The (0001) surface of CuIn6Rh5 [P-3m1] was studied in r2SCAN+rVV10, where its work function equals 4.2 eV.
The (100) surface of Ti2Co2AlSi [P21/m] was studied in r2SCAN meta-GGA, where its work function equals 3.4 eV.
Within r2SCAN meta-GGA, the (11-20) surface of B3W [P-6m2] is found to have a work function of 4.5 eV.
Within r2SCAN meta-GGA, the (011) surface of MoN3Nb [Cmcm] is found to have a work function of 4.9 eV.
The (201) surface of B3Os2RuZr3 [Pmma] was studied in r2SCAN meta-GGA, where its work function equals 4.2 eV.
The (001) surface of Ga3Hg2La [Cmcm] was studied in r2SCAN meta-GGA, where its work function equals 4.1 eV.
Within r2SCAN+rVV10, the (0001) surface of C6Nb9Sn4 [R-3m] is found to have a work function of 5.1 eV.
The (10-10) surface of Nb9Ni2S6 [P-62m] (no spin) was studied in r2SCAN+rVV10, where its work function equals 4.4 eV.
Within r2SCAN meta-GGA, the (110) surface of Al4Fe3Ni [P4/mmm] is found to have a work function of 4.5 eV.
Within r2SCAN meta-GGA, the (110) surface of B2Ni5Sc3 [P4/mbm] is found to have a work function of 3.6 eV.
Within r2SCAN meta-GGA, the (10-10) surface of Ba2Pd3Ag14 [R-3m] is found to have a work function of 3.6 eV.
Within r2SCAN meta-GGA, the (20-1) surface of Co2Sn13 [P-1] (no spin) is found to have a work function of 4.2 eV.
Experimentally, Si2W (I4/mmm) has a work function of 4.7 eV (300 K). The (010) surface of Si2W [C2/m] was studied in GGA-PBEsol, where its work function equals 4.4 eV.
The (10-10) surface of InNdNi [P-62m] (no spin) was studied in r2SCAN meta-GGA, where its work function equals 3.0 eV.
The (100) surface of PrRu2Si2 [Fddd] was studied in r2SCAN meta-GGA, where its work function equals 4.0 eV.
Within r2SCAN meta-GGA, the (111) surface of Hf2N4SrZr [P2/m] is found to have a work function of 1.5 eV.
The (0001) surface of InSe6Ta2W [P-6] was studied in r2SCAN+rVV10, where its work function equals 4.4 eV.
The (11-20) surface of Al2GaRh [P63/mmc] was studied in r2SCAN meta-GGA, where its work function equals 4.6 eV.
The (10-12) surface of As5Co2Mn3 [P63/mmc] was studied in r2SCAN meta-GGA, where its work function equals 4.9 eV.
The (110) surface of RhPdAuIn2 [Cmmm] was studied in r2SCAN+rVV10, where its work function equals 4.5 eV.
The (102) surface of Au2Ca5Sb [I4/mcm] was studied in r2SCAN meta-GGA, where its work function equals 3.0 eV.
Within r2SCAN meta-GGA, the (130) surface of YHf2GaN [Cmcm] is found to have a work function of 3.4 eV.
The (110) surface of B2 AlRu [Pm-3m] was studied in r2SCAN+rVV10, where its work function equals 4.8 eV.
Within r2SCAN meta-GGA, the (112) surface of Au7Cd [I4/mmm] is found to have a work function of 4.9 eV.
The (0001) surface of C2Ga2Mg2Ti3 [P-3m1] was studied in r2SCAN meta-GGA, where its work function equals 3.9 eV.
The (312) surface of NaPd4 [I4/m] was studied in r2SCAN meta-GGA, where its work function equals 2.8 eV.
The (001) surface of AuTa2Ti [P4/nmm] was studied in r2SCAN meta-GGA, where its work function equals 4.5 eV.
The (110) surface of Os2TaTi [Fm-3m] was studied in r2SCAN meta-GGA, where its work function equals 4.7 eV.
Within r2SCAN meta-GGA, the (116) surface of GeSiZr [I41/amd] is found to have a work function of 4.3 eV.
Within r2SCAN meta-GGA, the (110) surface of CsP4Pd2 [I4/mmm] is found to have a work function of 3.1 eV.
Within r2SCAN meta-GGA, the (111) surface of Mo3Ni20B6 [Fm-3m] (no spin) is found to have a work function of 5.0 eV.
Within r2SCAN meta-GGA, the (001) surface of Pd2AlBi [P4/nmm] is found to have a work function of 4.1 eV.